Computed values

[r²SCANh] Al7Ga24BiN32 (P1), non-spin-polarized: mean atomic volume = 11.3 Å³/atom